Calculated properties

crystal, space group, theory, calculated minimum direct band gap [eV]
Ag2InGaSe2Te2, C2, hybrid DFT (HSE06), 1.132